| crystal | space group | system | method | electronic density of states D(EF) per atom of the conducting material [states/(eV atom)] |
|---|---|---|---|---|
| NiAl | Pm-3m | free-standing 0.74 nm thick (111) film, 9 atomic layers, both faces Al-terminated, with 7.1 F atoms/nm² adsorbed in an ordered layer on the top face | r2SCAN meta-GGA | 0.506 |